rhombohedral sodium gallium indium fluoride (NaGaIn$_2$F$_6$) (#166) was studied in r2SCAN+SOC, where its energy of formation equals -2.5 eV/atom. KYIn2I3Cl3 (P1) was studied in PBEsol, where its energy of formation equals -1.4 eV/atom. Ta2FeCoPd4 (Cmmm) was studied in PET-OMat-S (machine-learned potential), where its energy of formation equals -0.3 eV/atom. tetragonal Ca-Au-Ag compound CaAu$_4$Ag$_2$ (#139) was studied in PBEsol, where its energy of formation equals -0.3 eV/atom. Within PET-MAD-S 1.6 (machine-learned potential), InGaAl2P4 (Pmm2) is found to have an energy of formation of -0.6 eV/atom. hexagonal scandium tantalum boride (ScTaB$_4$) (#191) was studied in r²SCAN, where its energy of formation equals -0.9 eV/atom. Within PBEsol, tetragonal tungsten ruthenium silicide (WRu$_3$Si$_2$) (#123) is found to have an energy of formation of -0.5 eV/atom. hexagonal calcium molybdenum boride (CaMoB$_4$) (#191) was studied in HSE06, where its energy of formation equals -0.3 eV/atom.